Calculated properties

| compound | system | functional | remark | result |
|---|---|---|---|---|
| clean Cu(111) surface | surface Cu atom (bonded to 9 Cu, and to O of the adsorbate; 0.1 Å above the adsorbate-free surface's top heavy atom; one of 3 alike) beside the adsorbed product of the step H2O → OH* + H* (H2O dissociates at a bond to H), θ = 1.14 nm⁻² | PBEsol ΔSCF on r2SCAN+rVV10 geometries | the product may have lower forms | Cu 2p3/2 BE (vs. EF, one-point calibration to experiment) 932.40 eV; Cu 2p3/2 binding energy shift relative to the substrate peak -0.41 eV |
| bare Cu₂O (111) substrate | surface Cu atom (bonded to O, and to N of the adsorbate; 0.4 Å below the adsorbate-free surface's top heavy atom; one of 2 alike) beside intact adsorbed HfCp(NMe2)3, θ = 0.81 nm⁻² | HSE06 ΔSCF on r2SCAN+rVV10 geometries | its lab check passed, but had no case like this; another termination may be more stable; the surface is metastable, as it has a lower form; partly dissociated, with a bond stretched by over 18%; its calibration, in a metal, may not carry over; less sure for a transition metal in a compound | Cu 2p3/2 core-level binding energy (CLBE, from the surface's pre-adsorption vacuum level, aligned to one measured peak) 937.67 eV |